| Compound | Symmetry | System | expt. | Theory | Remark | Result |
|---|---|---|---|---|---|---|
| Cs5AuAs2 | R-3m | Zn substituting for Au, 1 in 4 | - | DFT-PBEsol | doubtful | substitution energy 0.9 eV |
| Rh5ZrSc4 | P4/mmm | (1 0 1) slab, 12.4 Å slab | - | r²SCAN+SOC | doubtful: it includes the strain energy of another functional's geometry | γ_surf 2.1 J/m² |
| ordered NbAs0.5P0.5 | P1 | neutral antisite phosphorus on the niobium sublattice (P_Nb) (site 1 of 4), 24-atom host supercell | - | DFT-r2SCAN | doubtful: the moment doesn't fit the electron count, so bands are partly filled on this k-mesh | total spin moment per cell 0.750 Bohr magnetons; largest atomic spin magnetic moment 0.230 Bohr magnetons |
| Al4AuPd | P4/mmm | (1 0 1) slab, 6.9 Å slab | - | r²SCAN+D3(BJ)-ATM+SOC | - | E_vac − E_F 4.3 eV |
| Cs2PbCl2Br2 | I4/mmm | (100) surface, 14.0 Å film | - | vdW-DF3-opt1 | - | EA 2.8 eV |
| Nb4MoCN4 | P3m1 | - | - | DFT-r2SCAN | - | a-axis lattice constant 2.946 Å; c-axis length 14.34 Å |
| AlPd2Pt | I4/mcm | (1 0 1) slab, 11.1 Å slab | - | DFT-PBEsol | - | mean density of states in a window of roughly ±0.2 eV centred on E_F 0.625 states/eV per atom |
| ordered Mg0.5Hg0.5S | - | thin film exposing the (010) face, thickness ≈ 9 Å, indices referred to the ordered cell | - | HISS+SOC | - | ionisation energy 6.6 eV |
| BiCu2Sc2 | P4/mbm | (1 0 1) slab, 10.0 Å slab | - | DFT (LDA) | - | computed energy band gap 0.0 eV |
| WZrBaN4 | P21/m | - | - | HSE12s | - | computed energy band gap 2.9 eV |
| BSe | - | freestanding sheet | - | DFT-HSE06 | - | EA 2.4 eV |
| NiRhSi2 | P4mm | antimony dopant on a silicon site (Sb_Si) (next to 4 Ni, 2 Rh and 4 Si), sublattice concentration 1/16 | - | r²SCAN+rVV10 | - | substitution energy 1.4 eV |
| Ba4ScNb3O12 | Im-3m | neutral Nb vacancy, 40-atom cell, from the pure elements | - | MACE-MPA-0 (machine-learned potential) | - | defect formation energy 5.1 eV |
| Ga3Ni2Ca2 | C2/m | (1 0 0) slab, 13.4 Å slab | - | DFT-PBEsol | - | E_vac − E_F 3.2 eV |
| VNbO5 | Pmn21 | - | - | HSE06+D3 | - | average distance from Nb to its 5 nearest neighbors 1.941 Å |
| PtS | P42/m | - | PtS (tetragonal, B17, P42/mmc): band gap 0.64 eV (polycrystal, thermal gap, p-type) | GFN1-xTB (tight binding) | - | computed largest E_g near the Fermi energy 0.229 eV; computed highest occupied to lowest unoccupied eigenvalue gap 0.229 eV |
| NbSn3TiS10 | P3m1 | neutral antisite sulfur on the tin sublattice (S_Sn) (site 1 of 3), 45-atom cell, chemical potentials of the pure elements | - | r²SCAN+D3(BJ) | - | defect formation energy 3.0 eV |
| perovskite AlTi3C | - | zinc dopant on a titanium site (Zn_Ti), sublattice concentration 1/24 | - | DFT-HSE06 | - | mean density of states in a window of roughly ±0.4 eV centred on E_F 0.431 states/eV per atom |
| ordered Hf0.8Ti0.2N | I4/m | - | - | MS1 | - | mean density of states in a window of roughly ±0.2 eV centred on E_F 0.354 states/eV per atom |
| Sn7BeRu4 | Cm | near configuration | - | SevenNet-l3i5 (machine-learned potential) | - | E_int of the pair (< 0 for attraction) 0.011 eV |
| Sc4N2Se3 | C2/m | - | - | DFT-r2SCAN | - | formation energy from the elements -2.0 eV per atom |
| PbZnSe2 | P4/mmm | - | - | WC+SOC | - | mean density of states in a window of roughly ±0.4 eV centred on E_F 0.245 states/eV per atom |
| ZnY8P3Te4 | R-3m | neutral tellurium vacancy defect (v_Te) (site 1 of 2), 32-atom cell, chemical potentials of the pure elements | - | DFT-r2SCAN | - | defect formation energy 4.5 eV |
| La4SrSe5 | I4/mmm | (1 0 0) slab, 8.5 Å slab | - | DFT-PBEsol | - | E_vac − E_F 2.4 eV |